Within DD-RSH-CAM, a Pt dopant on an Y site (PtY) in rhombohedral YOF is found to have a nearest-neighbor Pt-O distance (charge state -3) of 2.01 Å and an off-center displacement of Pt (charge state -3) of 1.17 Å. Interstitial Pt in cubic Sc2O3 (space group Ia-3) was studied in DFT (r2SCAN) (remark: the guest may have taken a host atom's site), where its nearest-neighbor Pt-O distance (charge state -2) equals 2.29 Å.